compound & case & functional & remark & result \\
\hline
α-cristobalite SiO2(101) with 4.9 single silanols per nm² & reaction O-H* + O-Sn(NMe2)3* → (O)2Sn(NMe2)2* + HNMe2 (later ligand exchange; following O-H* + Sn(NMe2)4 → O-Sn(NMe2)3* + HNMe2; the grafted Sn is bonded to one O of the surface), 1.63 nm² cell & HSE06-D3(BJ)//r2SCAN+rVV10 with a ωB97M-V cluster correction & r2SCAN+rVV10 missed its lab check on barriers; a higher saddle may lie on the way; the saddle covers only a later part of the step; the saddle covers only part of the step & ΔE‡_rev (adsorbed products → TS) 0.38 eV \\
otherwise H-passivated Si(001)-2×1 surface & reaction GeH3* + H* → GeH2* + H2(g) (elimination from an adsorbed fragment; the group's H leaves with the other site's H) at the two atoms of one dimer (Ge-GeH3 and Ge-H), periodic surface cell, 2.36 nm² & r2SCAN+rVV10 & not checked against measurements; the path's product lies well above the lowest & ΔE‡_rev (adsorbed products) 0.03 eV \\